DFT results

Crystal, Case, Theory, Remark, Result
interstitial Cl in amorphous In-Zn oxide (In:Zn = 1:1), mean over sites, HSE06, a learned potential made the glass; not checked against measurements; a lower hop is often missed; one hop doesn't show how mobile it is, "lowest single-hop migration barrier of Cl, charge -1 1.45 eV"
chlorine substituting for oxygen in amorphous indium gallium zinc oxide (In:Ga:Zn = 10:1:1), mean value over the sites, r²SCAN, a learned potential made the glass; not checked against measurements; a lower hop is often missed; one hop doesn't show how mobile it is, "lowest single-hop migration barrier of Cl, charge +1 1.69 eV"
chlorine interstitial (Cl_i) in a-In-Ga-Zn-O with In:Ga:Zn = 1:1:2, mean value over the sites, DD-PBE0, a learned potential made the glass; not checked against measurements; a lower hop is often missed; one hop doesn't show how mobile it is, "lowest single-hop migration barrier of Cl, charge -1 1.53 eV"
chlorine interstitial (Cl_i) in a-In-Ga-Zn-O with In:Ga:Zn = 4:1:1, mean value over the sites, r²SCAN, a learned potential made the glass; not checked against measurements; a lower hop is often missed; one hop doesn't show how mobile it is, "lowest single-hop migration barrier of Cl, charge -1 1.64 eV"
oxygen interstitial in a-Ga₂O₃, mean value over the sites, r²SCAN, a learned potential made the glass; not checked against measurements; it may sooner change its charge at most sites; a lower hop is often missed, "lowest single-hop barrier (charge 0, the O-O bond passes to another pair of O) 1.09 eV"
interstitial O in amorphous In-Ga-Zn oxide (In:Ga:Zn = 2:1:1), mean over sites, HISS, a learned potential made the glass; not checked against measurements; it may sooner change its charge at most sites; a lower hop is often missed, "lowest single-hop barrier (charge -2, the spare oxide ion moves on) 0.96 eV; lowest single-hop barrier (charge 0, the O-O bond passes to another pair of O) 1.71 eV"
hydrogen interstitial in a-SnO₂, mean value over the sites, DD-PBE0, a learned potential made the glass; not checked against measurements, "smallest single-jump barrier for the proton to move to another O, charge +1 0.61 eV"
interstitial H in amorphous In-Ge oxide (In:Ge = 5:1), mean over 6 sites with 2 In around the site, HSE06, a learned potential made the glass; not checked against measurements; in r2SCAN it would probably ionise first at some sites, minimum one-step diffusion barrier for H hopping between metal neighbors in the -1 charge state 0.83 eV
interstitial H in amorphous In-Sc oxide (In:Sc = 5:1), mean over sites, HSE06 (relaxed in HSE06), a learned potential made the glass; not checked against measurements; only 4 of 12 sites gave a value; in r2SCAN it would probably ionise first at most sites, "lowest single-hop barrier from metal-bound H to hydroxyl, charge state -1 1.02 eV"
hydrogen interstitial (H_i) in a-In-Sn-Zn-O with In:Sn:Zn = 3:1:2, "avg. of 4 sites, 2 In + 1 Zn around the O of the OH group", HSE06, a learned potential made the glass; not checked against measurements, "smallest single-jump barrier for the proton to move to another O, charge +1 0.59 eV"
O interstitial in amorphous In-Ga-O (In:Ga = 1:5), mean value over the sites, HISS, a learned potential made the glass; not checked against measurements; it may sooner change its charge at most sites; a lower hop is often missed, "lowest single-hop barrier (charge 0, the O-O bond passes to another pair of O) 1.77 eV"
substitutional F on the O site in amorphous In-Zn-O (In:Zn = 1:5), mean value over the sites, r²SCAN, a learned potential made the glass; not checked against measurements; a lower hop is often missed; one hop doesn't show how mobile it is; the sites that gave a value needn't be typical, "lowest single-hop migration barrier of F, charge +1 1.55 eV"